Si: the Si(001) surface with 2 B, 1 P and 2 H added, and 2 Si removed, structure 4d4708; PBEsol; energy relative to the starting structure: -3.71 eV